Computed values

Ba4Ga4SnSe12 [P-421c] | rVV10 | formation energy from the elements -1.18 eV per atom